Calculated properties

At the SevenNet-0 (machine-learned potential) level, Ge2Sc2Te5 in Cm, No. 8 shows a bulk modulus K of 35 GPa.
At the MACE-MPA-0 (machine-learned potential) level, Al2YTiO6 in P4/mmm, No. 123 shows a bulk modulus K of 206 GPa.
According to GFN1-xTB (tight binding), MoSi4C5 in P3m1, No. 156 has a bulk modulus K of 171 GPa.
At the MACE-MPA-0 (machine-learned potential) level, NiCo11Mo2Ta2 in Amm2, No. 38 shows a bulk modulus K of 231 GPa.
According to PBE, WVO4 in P2/m has a bulk modulus K of 218 GPa.
At the PET-OMAD-S (machine-learned potential) level, Sn2CsPCl6 in P4/mmm, No. 123 shows a bulk modulus K of 27 GPa.
At the PET-OMat-S (machine-learned potential) level, Au2GeS3 in Fdd2, No. 43 shows a bulk modulus K of 28 GPa.
At the MACE-MPA-0 (machine-learned potential) level, MnCuP in P-62m shows a bulk modulus K of 64 GPa.
According to PET-OMat-S (machine-learned potential), MnKAs in P4/nmm, No. 129 has a bulk modulus K of 7 GPa.
According to PET-OMAD-S+D3(BJ) (machine-learned potential), ZrPtS4 in P2/m has a bulk modulus K of 52 GPa.
According to PET-OMat-S (machine-learned potential), Ga3In3P4Sb2 in P3m1, No. 156 has a bulk modulus K of 52 GPa.
At the MACE-MPA-0 (machine-learned potential) level, Nb2NaCsO6 in P4/mmm, No. 123 shows a bulk modulus K of 161 GPa.
At the PET-MAD-S 1.6 (machine-learned potential) level, Cd2AsI in R-3m, No. 166 shows a bulk modulus K of 44 GPa.
At the SevenNet-0+D3(BJ) (machine-learned potential) level, Al2LaYO6 in P-3m1, No. 164 shows a bulk modulus K of 162 GPa.
At the PET-OMAD-S (machine-learned potential) level, MoHfCAs in P3m1, No. 156 shows a bulk modulus K of 192 GPa.
According to PBE, GeTiO3 in Pm-3m has a bulk modulus K of 181 GPa.